Computed values

InGa2AlP4 [No. 38] | DFT-PBEsol | volume: 21 Å³/atom